Within r²SCAN+rVV10, Y₆Sb₃TeSe₂ (C2/m) is found to have a σ_abs/V for a small spherical nanoparticle in water at λ = 400–700 nm of 12 μm²/μm³ and a σ_abs/V for a small spherical nanoparticle in water at λ = 700–1350 nm of 18 μm²/μm³.
Y₃Ru₂Ga₉ (Immm) was studied in DFT-r2SCAN, where its σ_abs/V for a small spherical nanoparticle in water at λ = 400–700 nm equals 11 μm²/μm³ and its σ_abs/V for a small spherical nanoparticle in water at λ = 700–1350 nm equals 3.9 μm²/μm³.
Nb₅Rh₄Cu (P4/mmm) was studied in DFT-r2SCAN, where its σ_abs/V for a small spherical nanoparticle in water at λ = 400–700 nm equals 11 μm²/μm³ and its σ_abs/V for a small spherical nanoparticle in water at λ = 700–1350 nm equals 4.6 μm²/μm³.
Sc₃Au₄Ge₂Si₂ (Immm) was studied in DFT-r2SCAN, where its σ_abs/V for a small spherical nanoparticle in water at λ = 400–700 nm equals 11 μm²/μm³ and its σ_abs/V for a small spherical nanoparticle in water at λ = 700–1350 nm equals 4.4 μm²/μm³.
Within DFT-r2SCAN, TaW2Mo3 (P4/mmm) is found to have a σ_abs/V for a small spherical nanoparticle in water at λ = 400–700 nm of 10 μm²/μm³ and a σ_abs/V for a small spherical nanoparticle in water at λ = 700–1350 nm of 4.1 μm²/μm³.
Y₂MgP (R-3m) was studied in r²SCAN+rVV10, where its σ_abs/V for a small spherical nanoparticle in water at λ = 400–700 nm equals 18 μm²/μm³ and its σ_abs/V for a small spherical nanoparticle in water at λ = 700–1350 nm equals 13 μm²/μm³.
Sc₂HfSe₄ (Cmmm) was studied in DFT-r2SCAN, where its σ_abs/V for a small spherical nanoparticle in water at λ = 400–700 nm equals 10 μm²/μm³ and its σ_abs/V for a small spherical nanoparticle in water at λ = 700–1350 nm equals 22 μm²/μm³.
V₂Ir₂Pd (P4/mbm) was studied in DFT-r2SCAN, where its σ_abs/V for a small spherical nanoparticle in water at λ = 400–700 nm equals 8.0 μm²/μm³ and its σ_abs/V for a small spherical nanoparticle in water at λ = 700–1350 nm equals 3.8 μm²/μm³.
CaAg₂Zn (Pnma) was studied in DFT-r2SCAN, where its σ_abs/V for a small spherical nanoparticle in water at λ = 400–700 nm equals 27 μm²/μm³ and its σ_abs/V for a small spherical nanoparticle in water at λ = 700–1350 nm equals 3.6 μm²/μm³.
V₂Ru₃Ir (P2/m) was studied in DFT-r2SCAN, where its σ_abs/V for a small spherical nanoparticle in water at λ = 400–700 nm equals 6.3 μm²/μm³ and its σ_abs/V for a small spherical nanoparticle in water at λ = 700–1350 nm equals 2.5 μm²/μm³.
Within DFT-r2SCAN, Zr₂CuGa₃ (P6₃/mmc) is found to have a σ_abs/V for a small spherical nanoparticle in water at λ = 400–700 nm of 12 μm²/μm³ and a σ_abs/V for a small spherical nanoparticle in water at λ = 700–1350 nm of 5.0 μm²/μm³.
Within DFT-r2SCAN, SrNiRhAs2 (P4/nmm) is found to have a σ_abs/V for a small spherical nanoparticle in water at λ = 400–700 nm of 23 μm²/μm³ and a σ_abs/V for a small spherical nanoparticle in water at λ = 700–1350 nm of 6.4 μm²/μm³.